{"formula": "CsBa2Ta3O10", "sg": "P4/mmm", "xc": "hybrid DFT (HSE06)", "magnetic moment [μB/atom]": 0.00}
{"formula": "AuLaN", "sg": "C2/m", "xc": "r²SCAN+rVV10", "magnetic moment [μB/atom]": 0.00}
{"formula": "Zr3Os3AlSi2", "sg": "P-62m", "xc": "DFT (r2SCAN)", "density [g/cm³]": 10.58, "energy above competing phases [meV/atom]": -12, "cohesive energy [eV/atom]": 6.87, "states at Fermi level [per eV per atom]": 0.29}
{"formula": "AgCa2Li", "sg": "Fm-3m", "xc": "DFT (r2SCAN)", "magnetic moment [μB/atom]": 0.00}
{"formula": "W2TaBa2CsO8N2", "sg": "P4/mmm", "xc": "DFT (PBE)", "magnetic moment [μB/atom]": 0.00}
{"formula": "FeAgRb2Cl6", "sg": "P-3m1", "xc": "r²SCAN+U+rVV10", "density [g/cm³]": 3.39, "energy above competing phases [meV/atom]": 33}
{"formula": "Mn3La4O12", "sg": "I4/m", "xc": "DFT (PBE)", "largest atomic moment [μB]": 2.24}
{"formula": "CuGaCl4", "sg": "I-4", "xc": "DFT (PBE)", "magnetic moment [μB/atom]": 0.00}
{"formula": "NbRuAg2O6", "sg": "R3", "xc": "DFT (r2SCAN)", "formation energy [eV/atom]": -1.42}
{"formula": "NaSbF6", "sg": "R-3", "xc": "DFT (r2SCAN)", "electronic permittivity by r2SCAN": 1.86}
{"formula": "LiCs3Cl4", "sg": "Amm2", "xc": "r²SCAN+rVV10", "formation energy [eV/atom]": -2.23}
{"formula": "NaCl-type ZrAs", "xc": "DFT (r2SCAN)", "magnetic moment [μB/atom]": 0.00}
{"formula": "SnRhHf", "sg": "F-43m", "xc": "DFT (r2SCAN)", "volume [Å³/atom]": 20.9}
{"formula": "Mn3Ca2Sb2O12", "sg": "P312", "xc": "DFT (r2SCAN)", "formation energy [eV/atom]": -2.17}
{"formula": "Mn3SeS2", "sg": "P-62m", "xc": "r²SCAN+rVV10", "largest atomic moment [μB]": 4.22, "magnetisation [T]": 0.00, "lead of parallel spins over the best other order [meV per magnetic atom]": -220}
{"formula": "VNiSiO5", "sg": "Cc", "xc": "r²SCAN+U", "volume [Å³/atom]": 11.0}
{"formula": "RaLiF3", "sg": "P4/nmm", "xc": "r²SCAN0", "formation energy [eV/atom]": -3.70}
{"formula": "reidite (ZrSiO4)", "sg": "I4_1/a", "xc": "DFT (PBE)", "density [g/cm³]": 5.04, "energy above competing phases [meV/atom]": 81, "cohesive energy [eV/atom]": 6.91, "observed": "density = 5.16 g/cm³ (reidite, scheelite type)"}
{"formula": "Mo2Cr2N5", "sg": "I4/mmm", "xc": "DFT (r2SCAN)", "magnetic moment [μB/atom]": 0.00}
{"formula": "SCl4", "sg": "P-1", "xc": "r²SCAN+D4", "density [g/cm³]": 1.99}
{"formula": "1T-TiLiS2", "xc": "DFT (r2SCAN)", "largest atomic moment [μB]": 0.67, "magnetisation [T]": 0.16, "lead of parallel spins over the best other order [meV per magnetic atom]": 3}
{"formula": "CdLi2SiS4", "sg": "Pc", "xc": "HSEsol", "volume [Å³/atom]": 20.4}
{"formula": "AlRbO2", "sg": "Cmce", "xc": "DFT (r2SCAN)", "formation energy [eV/atom]": -2.75}
{"formula": "Pd2LaAs2", "sg": "P4/mmm", "xc": "DFT (r2SCAN)", "magnetic moment [μB/atom]": 0.00}